HISS run on zinc-blende AlAs in F-43m, vanadium (V, which isn't a vacancy) on Al's site, net spin 2 μB at charge 0 and 3 μB at charge -1 (remark: such barriers missed their lab check, and real ones can be far lower) finished: Marcus capture barrier (electron capture at charge 0) = 0.28 eV, Marcus capture barrier (hole capture at charge -1) = 2.10 eV
one-shot HSE06 on r²SCAN+rVV10 orbitals and geometries run on a free-standing (100) film of 8 cation layers cut from rock salt (Fm-3m) GaN, 2×2 cell, with 3 H2O taken up on each face per 36 Å² cell (remark: not checked against measurements) finished: energy of the crystal that it was cut from relative to the bulk wurtzite (P63mc) phase = 971.7 meV per cation
HSE06 hybrid DFT run on α-Al2O3 in R-3c, rhombohedral, gallium atom occupying an aluminum lattice site complexed with a magnesium atom occupying an aluminum lattice site, charge +2, spin 3/2, about C1 symmetry, nucleus: O with 3 Al at 1.90 to 1.99 Å, 2.69 Å from the atom with the most spin, the higher in isotropic coupling's size of 2 such finished: principal ¹⁷O hyperfine value (smallest in size) = 21.0 MHz, principal ¹⁷O hyperfine value (middle in size) = 23.3 MHz, principal ¹⁷O hyperfine value (largest in size) = -99.1 MHz, core-polarization part of the isotropic ¹⁷O hyperfine coupling = 34.9 MHz
r²SCAN on HSE06 geometries run on baddeleyite-type HfO2, calcium atom occupying a hafnium lattice site complexed with a nitrogen atom occupying an oxygen lattice site, charge -2, spin 1/2, on the O site with 4 Hf at a mean 2.20 Å, about C1 symmetry, nucleus: O with 2 Hf at 1.96 to 2.04 Å and 1 Ca at 2.21 Å, 2.69 Å from the atom with the most spin finished: quadrupole coupling eQVzz/h of ¹⁷O = -0.95 MHz, net spin on the atom (in its Voronoi cell) = 0.028 electrons
r2SCAN meta-GGA run on Ru in P63/mmc, hexagonal, Si-Cl complex (substitutional Si and off-center substitutional Cl on two Ru sites), 96-site cell, d_pair = 3.16 Å, site-to-site distance 2.65 Å, no host neighbors in common, CN(Cl–Ru) = 3 finished: change in the relaxation volume on pairing = 0.0 Å³, largest displacement of a host atom = 0.09 Å, Bader charge of Si = 0.29 e, shortest Si-Ru distance = 2.60 Å, displacement of Si off the lattice site = 0.07 Å, Bader charge of Cl = -0.48 e
rev-vdW-DF2 run on the reaction Ni(Me-amd)2* → Ni(Me-amd)* + Me-amd* on Al-terminated NiAl(100), Me-amd: N,N'-dimethylacetamidinate finished: Ni-C distance in the transition state (breaking bond) = 2.43 Å, magnitude of the transition state's imaginary frequency (rigid slab) = 90 cm-1, net Bader charge on the adsorbate in the transition state = -4.84 e, zero-point correction to the forward barrier = -0.07 eV
r²SCAN + Kubo-Greenwood on PBEsol geometries run on Al2La in Fd-3m, randomly placed La vacancies, 5.9 per 100 lattice sites, or 18% of the La sites, atoms at rest, averaged over directions finished: residual resistivity = 101 μΩ cm, residual resistivity per defect concentration = 17 μΩ cm per % of sites
RPBE ΔSCF on r²SCAN+rVV10 geometries run on bare Pd(111) slab, N atom (bonded to 2 C and Hf, and to Pd of the surface; one of 3 alike) of intact adsorbed HfCp(NMe2)3, surface concentration Γ = 0.95 nm⁻² (remark: not checked against measurements) finished: core-level N 1s binding-energy shift (relative to N bonded to 2 C and Hf in gaseous HfCp(NMe2)3, a mean over 3 such atoms, after adding the adsorbate-free surface's work function) = 0.76 eV
PBEsol on rescaled r²SCAN geometries run on excess hydrogen atom in a-Ta50C25N25, zero-point energy omitted, average of the model structures (remark: not checked against measurements; a cell of the glass isn't fully settled; a learned potential made the glass) finished: solution energy at the most stable site (per atom, from H2 gas) = -0.58 eV
transition-state theory with Eckart tunneling on PW6B95-D3(BJ)//ωB97X-D3(BJ) run on protonolysis reaction GeCl2(OH)2(g) + H2O(g) → GeCl(OH)3(g) + HCl(g) (remark: the same calculation in ωB97M-V missed its lab check on rates; part of the path wasn't followed, so the barrier may be higher) finished: log10 of the rate constant in cm³ molecule⁻¹ s⁻¹ (100 °C, high-pressure limit) = -22.2, log10 of the rate constant in cm³ molecule⁻¹ s⁻¹ (200 °C, high-pressure limit) = -20.6, log10 of the rate constant in cm³ molecule⁻¹ s⁻¹ (300 °C, high-pressure limit) = -19.5, log10 of the rate constant in cm³ molecule⁻¹ s⁻¹ (400 °C, high-pressure limit) = -18.7
rev-vdW-DF2 run on N2 on the (111) face of rhodium precovered by N,N′-dimethylacetamidinate at 2.5 per nm², 1.57 nm² cell, Me-amd: N,N'-dimethylacetamidinate finished: shortest bond from adsorbate N to surface Rh = 1.90 Å, N-N bond length within the adsorbate = 1.13 Å
r2SCAN meta-GGA run on zinc-blende InP, oxygen atom occupying a phosphorus lattice site complexed with an oxygen atom occupying a phosphorus lattice site, charge +2, C2v symmetry, local vibrational mode: the 5th highest of 6, shared by the defect's O and O, in a phonon gap (remark: the structure may be metastable in r2SCAN) finished: angle of the motion from a ⟨111⟩ direction (for one of the defect's two O) = 5 degrees
r²SCAN on HSE06 geometries run on w-AlN, silicon atom occupying an aluminum lattice site complexed with a zirconium atom occupying an aluminum lattice site, charge +1, spin 1/2, about C1 symmetry, nucleus: Zr with 5 N at 2.03 to 2.73 Å, part of the defect and with the most spin (remark: hardly checked against measurements for such a metal; the orbital term is left out, and may be large; the isotropic part lacks core polarization; in a test radical the isotropic part was over 25% off the all-electron value) finished: axial ⁹¹Zr hyperfine coupling b (A∥ = a + 2b) = 15.4 MHz
HSE06 on r²SCAN geometries run on amorphous Ga-Zn oxide (Ga:Zn = 1:2), O atom (of a hydroxyl; neighbours Ga at 2.02 Å (which has 4 O), Zn at 2.03 Å (4 O), Zn at 2.24 Å (5 O); H at 0.970 Å; 0.97 Å from the defect) at an O vacancy holding two H (charge +2; as one H on metal and a hydroxyl; the missing O was bonded to 1 Ga and 3 Zn; nearest metals Ga at 1.7 Å, Zn at 2.3 Å, Zn at 2.8 Å, Zn at 3.0 Å and Zn at 3.4 Å) (remark: such values missed their lab check; a learned potential made the glass) finished: quadrupole coupling C_Q of ¹⁷O = -5.95 MHz, field-gradient asymmetry η = 0.36
r2SCAN meta-GGA run on AlMo3 in Pm-3n, cubic, carbon interstitial defect, in equilibrium with CH4 and H2 at 1 bar each, compound phases excluded (remark: not checked against measurements) finished: log10 of the solubility in C atoms per host atom (100 °C) = -41.6, log10 of the solubility in C atoms per host atom (400 °C) = -20.4, log10 of the solubility in C atoms per host atom (800 °C) = -10.3
r²SCAN+rVV10 run on layered hexagonal (held flat) AlN with Mg on 25% of the cation sites and Hf on 25% of the cation sites, with the dopants confined to every second basal plane, stress-free, Al24Mg12Hf12N48 cell finished: effective coordination number of N = 4.6, mean bond length of N = 2.047 Å
r2SCAN meta-GGA run on Si DB (N_3 back-bonds) with added H, Si3N4 on polar Al0.25Ga0.75N, near-interface, Si3N4/Al0.25Ga0.75N interface #2 (N-polar, (000-1)), 1.0 Å on the amorphous Si3N4 side (remark: one site in one model; a lower structure may be missing; not checked against measurements) finished: binding energy (positive if bound) relative to a free H atom (Fermi level at mid-gap of Al0.25Ga0.75N) = 2.86 eV, binding energy (positive if bound) relative to a free H atom (Fermi level at the CBM of Al0.25Ga0.75N) = 3.95 eV
PBE0-D3(BJ) on r²SCAN+rVV10 geometries run on non-crystalline Hf2Si2O5N2, one N2 molecule, lowest-energy solute site in one amorphous cell, centred 2.4 Å from the nearest atom of the solute-free host, minimum solute–host separation r(N–Hf) = 2.51 Å (remark: not checked against measurements; a learned potential made the glass) finished: solution energy (from the free gas, negative if bound) = 0.14 eV
r2SCAN meta-GGA run on Os in P63/mmc, free-standing 1.08 nm thick (0001) film, 5 atomic layers, with 7.7 F atoms/nm² adsorbed in an ordered layer on the top face finished: density of states at the Fermi level (per atom of the conductor) = 0.828 states/(eV atom)
ωB97X-D3(BJ) run on the transition state of the gas-phase silylation Sc(N(CH3)2)3 + Si2H6 → Sc(N(CH3)2)2(SiH3) + SiH3N(CH3)2, singlet path, step 2 of 2 finished: Si-N distance (bond that the reaction forms) = 1.88 Å, Si-N Mayer bond order (bond that the reaction forms) = 0.69
r²SCAN+rVV10 run on amorphous SiO2 surface with 4.1 OH groups per nm², band of the O-H stretch of OH bonded to Si (one mode per cell) at the reacting site before the step O-H* + O-Hf(OH)3* → (O)2Hf(OH)2* + H2O (earlier: HfCl4 binds at O-H and loses Cl as HCl, then H2O replaces the grafted group's Cl with OH, releasing HCl (three times)), cell area 1.5 nm² (remark: not checked against measurements; one small patch, and a learned potential made the glass) finished: infrared intensity (per cell, field normal to the surface) = 19 km/mol
HSE06-D3(BJ)//r²SCAN+rVV10 run on hydroxylated wurtzite ZnO(10-10), with 3.0 terminal OH, 3.0 bridging OH and 3.0 H2O per nm², reaction O-H* + SiH3(NiPr2) → O-SiH3* + HNiPr2 (first ligand exchange), 1.34 nm² cell (remark: r2SCAN+rVV10 missed its lab check on barriers; a higher saddle may lie on the way; a lower path may exist; the saddle covers only a later part of the step; the saddle covers only part of the step; the saddle may be that of another motion) finished: reverse barrier (largest rise from a minimum to a saddle) = 0.51 eV
transition-state theory on HSE06-D3(BJ)//r²SCAN+rVV10 with a ωB97M-V cluster correction run on otherwise hydrogen-terminated 4H-SiC(11-20) surface, reaction SiH2Cl* + H* → SiH2* + HCl(g) (elimination from an adsorbed fragment; the group's Cl leaves with the other site's H) at two bonded surface atoms (Si-SiH2Cl and C-H), 1.07 nm² supercell (remark: not checked against measurements; the reference surface relaxed to a lower form) finished: log10 of the rate constant of crossing the barrier in s⁻¹ (1100 °C) = -0.2, log10 of the rate constant of crossing the barrier in s⁻¹ (1350 °C) = 1.9, log10 of the rate constant of crossing the barrier in s⁻¹ (1600 °C) = 3.4
rev-vdW-DF2 run on atomic H adsorbed on Si-terminated NiSi2(111) precovered with 7.8 CO per nm², 1.15 nm² cell (remark: the layer has a lower arrangement that the search missed; the layer is metastable) finished: shortest bond from adsorbate H to surface Si = 1.50 Å